Computed values

r2SCAN predicts that ZnO (P63mc) with Si on 1.39% of the Zn sites (5.9×10²⁰ cm⁻³) (periodic array of neutral dopants, at the undoped r2SCAN lattice, site symmetry 3m) (remark: not checked against measurements) has an average bond length around Si of 1.662 Å, a shortest distance from Si to an atom in its first coordination shell of 1.662 Å, a longest first-neighbour distance around the silicon atom of 1.663 Å, a Si off-center displacement of 0.01 Å and an average bond length of the replaced host atom before doping of 1.973 Å.
r2SCAN predicts that Si-doped In2O3 (Ia-3, 6.25% of In sites substituted, 1.9×10²¹ cm⁻³) (periodic array of neutral dopants, site beside 6 O, at the undoped r2SCAN lattice, site symmetry -3) (remark: not checked against measurements; another form is close in energy, and other methods may prefer it) has an average bond length around Si of 1.860 Å, a Si off-center displacement of 0.00 Å, an average bond length of the replaced host atom before doping of 2.183 Å, an average relative lattice constant change expected on relaxing the supercell of -0.707 %, a linear lattice strain per unit dopant concentration of -3.70 Å3 and a calculated ΔE_g from dopant-induced strain only of 0.120 eV.